DFT results

aqueous conversion of [WO(O2)2(OH)(H2O)]⁻ (distorted pentagonal bipyramidal, singlet, ligand bound by 4 O) to [WO(O2)2(OH)]⁻ (pentagonal pyramidal, singlet, ligand bound by 4 O), balanced by liquid water; ligand, in any protonation state: peroxide
functional: ωB97M-V/SMD//B3LYP-D4 with no outer waters
remark: not checked against measurements
standard Gibbs energy change (ΔG°, 25 °C): 1.4 kJ/mol

aqueous conversion of [AsCl2(OH)2]⁻ (seesaw, singlet) to [AsOCl2]⁻ (trigonal pyramidal, singlet), H₂O(l) used to balance the equation
functional: PBE0-D3(BJ)/SMD//B3LYP-D4 with no outer waters
remark: not checked against measurements
standard Gibbs energy change (ΔG°, 25 °C): 14.3 kJ/mol

aqueous conversion of [Zn(OH)2(H2O)3] (distorted trigonal bipyramidal, singlet) to [Zn(OH)2(H2O)] (T-shaped, singlet), H₂O(l) used to balance the equation
functional: r²SCAN-D4/SMD//B3LYP-D4 with no outer waters
remark: not checked against measurements
standard Gibbs energy change (ΔG°, 25 °C): 10.8 kJ/mol

the aqueous conversion of [Zn(CH4N2S)(H2O)5]²⁺ (octahedral, singlet, ligand bound by 1 S) to [Zn(CH4N2S)(H2O)4]²⁺ (trigonal bipyramidal, singlet, ligand bound by 1 S), balanced by liquid water; ligand, in any protonation state: thiourea
functional: ωB97M-V/SMD//B3LYP-D4 with no outer waters
remark: not checked against measurements
standard Gibbs energy change (ΔG°, 25 °C): 1.1 kJ/mol

aqueous conversion of [Pb(HO2)(H2O2)(OH)] (distorted trigonal pyramidal, singlet, ligand bound by 1 O and 1 OH, protonated at O ×2 and coordinated O) to [Pb(HO2)2(H2O)2] (seesaw, singlet, ligand bound by 2 O, protonated at O ×2), balanced by liquid water; ligand, in any protonation state: peroxide
functional: LC-ωPBE-D3(BJ)/SMD//B3LYP-D4 with no outer waters
remark: not checked against measurements
standard Gibbs energy change (ΔG°, 25 °C): 16.9 kJ/mol

aqueous conversion of [PbCl(OH)(H2O)2] (seesaw, singlet) to [PbCl(OH)] (bent, singlet), H₂O(l) used to balance the equation
functional: LC-ωPBE-D3(BJ)/SMD//B3LYP-D4 with no outer waters
remark: not checked against measurements
standard Gibbs energy change (ΔG°, 25 °C): -5.2 kJ/mol

aqueous conversion of [WO2(C2H4NO2)(C2H5NO2)(OH)] (distorted octahedral, singlet, ligand bound by 1 amine N and 2 carboxyl O, protonated at amine N) to [WO2(C2H4NO2)(C2H5NO2)(OH)(H2O)] (octahedral, singlet, ligand bound by 2 carboxyl O, protonated at amine N), balanced by liquid water; ligand, in any protonation state: glycinate
functional: r²SCAN-D4/SMD//B3LYP-D4 with no outer waters
remark: not checked against measurements
standard Gibbs energy change (ΔG°, 25 °C): 23.9 kJ/mol

the aqueous conversion of [Fe(C7H3NO4)(H2O)3]⁺ (octahedral, sextet, ligand bound by 2 carboxyl O and 1 ring N) to [Fe(C7H3NO4)(H2O)4]⁺ (pentagonal bipyramidal, sextet, ligand bound by 2 carboxyl O and 1 ring N), balanced by liquid water; ligand, in any protonation state: dipicolinate
functional: ωB97M-V/SMD//B3LYP-D4 with 12 explicit outer waters and a learned potential's vibrations
remark: not checked against measurements; unsure by about 10 kJ/mol; a structure keeps a stray imaginary mode
standard Gibbs energy change (ΔG°, 25 °C): 9.0 kJ/mol

the aqueous conversion of [CeCl(OH)(H2O)6]²⁺ (square antiprismatic, singlet) to [CeCl(OH)(H2O)7]²⁺ (tricapped trigonal prismatic, singlet), balanced by liquid water
functional: ωB97M-V/SMD//B3LYP-D4 with 12 explicit outer waters and a learned potential's vibrations
remark: not checked against measurements; unsure by about 10 kJ/mol
standard Gibbs energy change (ΔG°, 25 °C): 11.0 kJ/mol

aqueous conversion of [VO(O2)(H2O)4]⁺ (distorted pentagonal bipyramidal, singlet, ligand bound by 2 O) to [VO(O2)(H2O)3]⁺ (pentagonal pyramidal, singlet, ligand bound by 2 O), balanced by liquid water; ligand, in any protonation state: peroxide
functional: ωB97M-V/SMD//B3LYP-D4 with no outer waters
remark: not checked against measurements
standard Gibbs energy change (ΔG°, 25 °C): 20.4 kJ/mol

aqueous conversion of [Hf(C2O4)(OH)3(H2O)]⁻ (distorted octahedral, singlet, ligand bound by 2 carboxyl O) to [Hf(C2O4)(OH)3(H2O)2]⁻ (pentagonal bipyramidal, singlet, ligand bound by 2 carboxyl O), balanced by liquid water; ligand, in any protonation state: oxalate
functional: ωB97M-V/SMD//B3LYP-D4 with no outer waters
remark: not checked against measurements
standard Gibbs energy change (ΔG°, 25 °C): 21.7 kJ/mol

the aqueous conversion of [Ta(C2H4NO2)(OH)4] (distorted octahedral, singlet, ligand bound by 1 O on N and 1 carbonyl O, protonated at amide N) to [TaO(C2H4NO2)(OH)2(H2O)] (octahedral, singlet, ligand bound by 1 O on N and 1 carbonyl O, protonated at amide N), balanced by liquid water; ligand, in any protonation state: acetohydroxamate
functional: ωB97M-V/SMD//B3LYP-D4 with no outer waters
remark: not checked against measurements
standard Gibbs energy change (ΔG°, 25 °C): 4.2 kJ/mol

aqueous conversion of [Ce(NO3)(H2O)8]²⁺ (capped square antiprismatic, doublet, ligand bound by 1 O) to [Ce(NO3)(H2O)7]²⁺ (capped square antiprismatic, doublet, ligand bound by 2 O), balanced by liquid water; ligand, in any protonation state: nitrate
functional: LC-ωPBE-D3(BJ)/SMD//B3LYP-D4 with no outer waters
remark: not checked against measurements
standard Gibbs energy change (ΔG°, 25 °C): -17.1 kJ/mol

aqueous conversion of [Co(CH2N5)2(H2O)4] (octahedral, quartet, ligand bound by 2 ring N) to [Co(CH2N5)2(H2O)3] (trigonal bipyramidal, quartet, ligand bound by 2 ring N), balanced by liquid water; ligand, in any protonation state: 5-aminotetrazolate
functional: ωB97M-V/SMD//B3LYP-D4 with no outer waters
remark: not checked against measurements
standard Gibbs energy change (ΔG°, 25 °C): 14.0 kJ/mol

aqueous conversion of C3H4O4 (singlet, protonated at carboxyl O ×2) to C3H4O4 (singlet, closed by a hydrogen bond from an acidic OH to another of its oxygens, protonated at carboxyl O ×2), ligand, in any protonation state: malonate
functional: ωB97M-V/SMD//B3LYP-D4 with 12 explicit outer waters and a learned potential's vibrations
remark: not checked against measurements; unsure by about 10 kJ/mol
standard Gibbs energy change (ΔG°, 25 °C): 7.0 kJ/mol

aqueous conversion of [Ga(NH3)2(OH)(H2O)3]²⁺ (octahedral, singlet) to [Ga(NH3)2(OH)(H2O)]²⁺ (tetrahedral, singlet), H₂O(l) used to balance the equation
functional: LC-ωPBE-D3(BJ)/SMD//B3LYP-D4 with no outer waters
remark: not checked against measurements
standard Gibbs energy change (ΔG°, 25 °C): 4.0 kJ/mol

aqueous conversion of [Sc(C2O4)(H2O)5]⁺ (capped trigonal prismatic, singlet, ligand bound by 2 carboxyl O) to [Sc(C2O4)(H2O)4]⁺ (octahedral, singlet, ligand bound by 2 carboxyl O), balanced by liquid water; ligand, in any protonation state: oxalate
functional: LC-ωPBE-D3(BJ)/SMD//B3LYP-D4 with no outer waters
remark: not checked against measurements
standard Gibbs energy change (ΔG°, 25 °C): -1.7 kJ/mol

aqueous conversion of [TiO(C2H3O2)2(H2O)2] (distorted pentagonal bipyramidal, singlet, ligand bound by 4 carboxyl O) to [Ti(C2H3O2)2(OH)2] (octahedral, singlet, ligand bound by 4 carboxyl O), balanced by liquid water; ligand, in any protonation state: acetate
functional: LC-ωPBE-D3(BJ)/SMD//B3LYP-D4 with no outer waters
remark: not checked against measurements
standard Gibbs energy change (ΔG°, 25 °C): 5.3 kJ/mol

aqueous conversion of [Y(C2H3O2)(H2O)6]²⁺ (dodecahedral, singlet, ligand bound by 2 carboxyl O) to [Y(C2H3O2)(H2O)7]²⁺ (square antiprismatic, singlet, ligand bound by 1 carboxyl O), balanced by liquid water; ligand, in any protonation state: acetate
functional: ωB97M-V/SMD//B3LYP-D4 with no outer waters
remark: not checked against measurements
standard Gibbs energy change (ΔG°, 25 °C): 5.1 kJ/mol

aqueous conversion of [VOF2(OH)(H2O)2] (distorted octahedral, singlet) to [VOF2(OH)] (tetrahedral, singlet), H₂O(l) used to balance the equation
functional: LC-ωPBE-D3(BJ)/SMD//B3LYP-D4 with no outer waters
remark: not checked against measurements
standard Gibbs energy change (ΔG°, 25 °C): -13.4 kJ/mol

aqueous conversion of [Ni(C7H5N2)(H2O)5]⁺ (octahedral, triplet, ligand bound by 1 ring N) to [Ni(C7H6N2)(OH)(H2O)4]⁺ (octahedral, triplet, ligand bound by 1 ring N, protonated at ring N), balanced by liquid water; ligand, in any protonation state: benzimidazole
functional: ωB97M-V/SMD//B3LYP-D4 with 12 explicit outer waters and a learned potential's vibrations
remark: not checked against measurements; unsure by about 10 kJ/mol
standard Gibbs energy change (ΔG°, 25 °C): 1.0 kJ/mol

aqueous conversion of [Pb(C2H7NO)(H2O)4]²⁺ (distorted pentagonal pyramidal, singlet, ligand bound by 1 alcohol OH and 1 amine N, protonated at coordinated alcohol O) to [Pb(C2H7NO)(H2O)3]²⁺ (square pyramidal, singlet, ligand bound by 1 alcohol OH and 1 amine N, protonated at coordinated alcohol O), balanced by liquid water; ligand, in any protonation state: ethanolamine
functional: PBE0-D3(BJ)/SMD//B3LYP-D4 with no outer waters
remark: not checked against measurements
standard Gibbs energy change (ΔG°, 25 °C): -4.3 kJ/mol

aqueous conversion of [NbO(NO3)(OH)2(H2O)2] (distorted octahedral, singlet, ligand bound by 1 O) to [NbO(NO3)(OH)2(H2O)2] (pentagonal bipyramidal, singlet, ligand bound by 2 O), ligand, in any protonation state: nitrate
functional: ωB97M-V/SMD//B3LYP-D4 with no outer waters
remark: not checked against measurements
standard Gibbs energy change (ΔG°, 25 °C): 14.4 kJ/mol

aqueous conversion of [ZrF5(H2O)]⁻ (octahedral, singlet) to [ZrF5(H2O)2]⁻ (pentagonal bipyramidal, singlet), H₂O(l) used to balance the equation
functional: LC-ωPBE-D3(BJ)/SMD//B3LYP-D4 with no outer waters
remark: not checked against measurements
standard Gibbs energy change (ΔG°, 25 °C): 24.3 kJ/mol

aqueous conversion of [Sr(C4H4O6)(H2O)7] (capped square antiprismatic, singlet, ligand bound by 2 carboxyl O, protonated at alcohol O ×2) to [Sr(C4H4O6)(H2O)5] (dodecahedral, singlet, ligand bound by 2 alcohol OH and 1 carboxyl O, protonated at coordinated alcohol O ×2), balanced by liquid water; ligand, in any protonation state: L-tartrate
functional: LC-ωPBE-D3(BJ)/SMD//B3LYP-D4 with no outer waters
remark: not checked against measurements
standard Gibbs energy change (ΔG°, 25 °C): -29.5 kJ/mol

aqueous conversion of [Sc(C5H7O2)(H2O)5]²⁺ (capped trigonal prismatic, singlet, ligand bound by 2 carbonyl O) to [Sc(C5H7O2)(H2O)4]²⁺ (octahedral, singlet, ligand bound by 2 carbonyl O), balanced by liquid water; ligand, in any protonation state: acetylacetonate
functional: r²SCAN-D4/SMD//B3LYP-D4 with no outer waters
remark: not checked against measurements
standard Gibbs energy change (ΔG°, 25 °C): 0.2 kJ/mol

aqueous conversion of [Cu(C3H10N2)(H2O)3]²⁺ (square pyramidal, doublet, ligand bound by 2 amine N) to [Cu(C3H10N2)(H2O)4]²⁺ (octahedral, doublet, ligand bound by 2 amine N), balanced by liquid water; ligand, in any protonation state: 1,3-diaminopropane
functional: PBE0-D3(BJ)/SMD//B3LYP-D4 with no outer waters
remark: not checked against measurements; a structure keeps a stray imaginary mode
standard Gibbs energy change (ΔG°, 25 °C): 2.4 kJ/mol

the aqueous conversion of [TeO2(OH)]⁻ (trigonal pyramidal, singlet) to [TeO(OH)3]⁻ (seesaw, singlet), balanced by liquid water
functional: PBE0-D3(BJ)/SMD//B3LYP-D4 with no outer waters
remark: not checked against measurements
standard Gibbs energy change (ΔG°, 25 °C): 12.3 kJ/mol

aqueous conversion of [WO2Cl2(OH)(H2O)]⁻ (distorted octahedral, singlet) to [WO2Cl2(OH)]⁻ (square pyramidal, singlet), H₂O(l) used to balance the equation
functional: ωB97M-V/SMD//B3LYP-D4 with no outer waters
remark: not checked against measurements
standard Gibbs energy change (ΔG°, 25 °C): 7.9 kJ/mol

the aqueous conversion of [Co(C6H4O2)(OH)(H2O)]⁻ (distorted tetrahedral, quartet, ligand bound by 2 phenolic O) to [Co(C6H4O2)(OH)(H2O)2]⁻ (trigonal bipyramidal, quartet, ligand bound by 2 phenolic O), balanced by liquid water; ligand, in any protonation state: catecholate
functional: r²SCAN-D4/SMD//B3LYP-D4 with no outer waters
remark: not checked against measurements
standard Gibbs energy change (ΔG°, 25 °C): 20.9 kJ/mol

aqueous conversion of [Fe(NO3)(OH)(H2O)4]⁺ (octahedral, sextet, ligand bound by 1 O) to [Fe(NO3)(OH)(H2O)3]⁺ (octahedral, sextet, ligand bound by 2 O), balanced by liquid water; ligand, in any protonation state: nitrate
functional: PBE0-D3(BJ)/SMD//B3LYP-D4 with no outer waters
remark: not checked against measurements; a structure keeps a stray imaginary mode
standard Gibbs energy change (ΔG°, 25 °C): -1.1 kJ/mol

formation of singlet trigonal bipyramidal [SiF4(H2O)] from singlet octahedral [SiF4(H2O)2] in aqueous solution, H₂O(l) used to balance the equation
functional: LC-ωPBE-D3(BJ)/SMD//B3LYP-D4 with no outer waters
remark: not checked against measurements
standard Gibbs energy change (ΔG°, 25 °C): 8.2 kJ/mol